compound  case  method  remark  energy relative to the monoclinic film [meV per formula unit]
antipolar Pbca-ZrO₂ with 6.25% of the host cations replaced by germanium  clamped to the polar phase's (111) plane at +3% biaxial strain, in its own lowest orientation, one quasi-random Zr30Ge2O64 cell  DFT (r2SCAN)  not checked against measurements  94.4
antipolar Pbca-Hf₀.₅Zr₀.₅O₂ with 6.25% of the host cations replaced by silicon  clamped to the polar phase's (111) plane at +3% biaxial strain, in its own lowest orientation, one quasi-random Hf15Zr15Si2O64 cell  DFT-PBEsol  not checked against measurements  91.4